Calculated properties

When a bilayer of BiTeI (Te-Bi-I from the bottom) on BiTeI (I-Bi-Te from the bottom) in AcB AcB stacking (sites lettered from the bottom, anions in capitals) is calculated with optB86b-vdW (remark: not checked against measurements), the absolute VBM position (referenced to the vacuum above) is -5.562 eV and the conduction band minimum relative to the top vacuum level is -4.511 eV. We ran r2SCAN+rVV10 on a bilayer of GaSe-type Ga2SSe (Se-Ga-Ga-S from the bottom) on GaSe in AbbA BaaB stacking (atomic planes listed from the bottom, A/B/C for anions, layers strained to share one in-plane unit cell) (remark: not checked against measurements) and found that its valence band edge vs. the vacuum level above the top surface (at 0.17 of the way along Γ→K) is -6.027 eV, its layer 1 contribution to the VBM (layers counted from the bottom) is 48 %, its layer 2 contribution to the VBM (layers counted from the bottom) is 52 %, its energy of the conduction band bottom at the zone centre with the top-side vacuum level set to zero is -3.885 eV, its CBM weight on layer 1 from the bottom is 21 % and its CBM weight on layer 2 from the bottom is 79 %.